Within HSE, CdMgSn$_2$O$_6$ in R3 ((11-20)-plane biaxial strain: +2.4%, cell clamped out of plane) is found to have a computed energy band gap of 2.91 eV.
Within WC, Sr2SnTiO6 in Fm-3m is found to have a computed energy band gap of 3.12 eV.
CrMoCN in P3m1 (biaxial ε$_∥$ = +1%, (0001) plane) was studied in GGA-PBEsol, where its computed energy band gap equals 0.00 eV.
Within PW91, Re$_3$Co$_5$ in Pmm2 is found to have a computed energy band gap of 0.00 eV.
Within HSE, Ge$_5$Si$_7$ in P3m1 (+2% uniaxial deformation along [1-100]) is found to have a computed energy band gap of 0.56 eV.
quaternary Heusler VMnCoAl in F-43m was studied in PW91, where its computed energy band gap equals 0.00 eV.
In$_4$Ga$_2$P$_3$As$_3$ in Cm was studied in r²SCAN, where its computed energy band gap equals 0.66 eV.
Within HSE, rhombohedral barium metatitanate in R3m (biaxial ε$_∥$ = +2%, (0001) plane) is found to have a computed energy band gap of 3.94 eV. In experiments on BaTiO3 (P4mm), the band gap is 3.2 eV (undoped).
zirconium disulphide (ZrS$_2$) in P4$_2$/nmc was studied in MS2, where its computed energy band gap equals 1.18 eV. As measured, ZrS2 (P-3m1) has a band gap of 1.82 eV.
Within HSE06@PBE, dimagnesium silicate (Mg$_2$SiO$_4$) in P-3m1 (pressurized to 7.5 GPa) is found to have a computed energy band gap of 7.11 eV. In the lab, Mg2SiO4 (forsterite, Pnma) at ambient pressure shows a band gap of 8.8 eV.
Within r²SCAN, Heusler MnCo$_2$Si in Fm-3m (pressurized to 5 GPa) is found to have a computed energy band gap of 0.00 eV. Experimentally, MnCo2Si (full-Heusler, Fm-3m) at ambient pressure has a band gap of 0 eV (metallic, no gap).
α-mercury diiodide in P4$_2$/nmc (biaxial ε$_∥$ = -2.4%, (001) plane) was studied in vdW-DF-cx (remark: doubtful: it relaxed to a cell whose proportions differ from the given one's by over 8%), where its computed energy band gap equals 1.25 eV. Experiment gives unstrained HgI2 (tetragonal, P42/nmc) a band gap of 2.13 eV (298 K).